First-principles data

PBE predicts that orthorhombic VSeO5 (Pnma) has a formation energy from the elements of -1.27 eV atom⁻¹.
PBEsol gives cubic intermetallic Rh2CdSn (Fm-3m) (at 7.5 GPa) a N(E) within ~0.2 eV of EF of 0.586 states/eV per atom and an average Fermi velocity of 3.900 10⁵ m/s.
revPBE predicts that a two-dimensional crystal of Re2S3Se has a computed band gap Eg of 0.00 eV.
PBEsol+D3 predicts that tetragonal In2AlNSb2 (I-4m2) (-2% biaxial strain in the (001) plane) has a computed band gap Eg of 0.00 eV.